Computed values

Sr8Co3Ru [Pm-3m] by hybrid DFT (HSE06) (remark: doubtful) -> magnetization M 0.47 Bohr magnetons per atom